{"formula": "4H-silicon carbide", "sg": "P6_3mc, #186", "case": "missing Si atom paired with a vanadium atom occupying a Si lattice site, 4H polytype, charge -1, spin 1, on the hexagonal site of Si and the quasi-cubic site of Si, about Cs symmetry, nucleus: V with 4 C at 1.77 to 2.01 Å, part of the defect, 3.1 Å from the atom with the most spin", "xc": "DD-PBE0 on HSE06 geometries", "∫(ρ↑ − ρ↓) dV over the atom's Voronoi cell [electrons]": -0.061}
{"formula": "monoclinic hafnium oxide", "case": "Y atom occupying a Hf lattice site paired with a Si atom occupying a Hf lattice site, charge 0, spin 1/2, about C1 symmetry, nucleus: Si with 5 O at 1.67 to 1.84 Å, part of the defect, 2.95 Å from the atom with the most spin", "xc": "HSE06", "remark": "a lower, rearranged state exists", "∫(ρ↑ − ρ↓) dV over the atom's Voronoi cell [electrons]": -0.004, "Ns↑ − Ns↓ in the atom's PAW sphere [electrons]": -0.002, "net p-electron spin within the atom's projector augmented-wave sphere [electrons]": -0.004}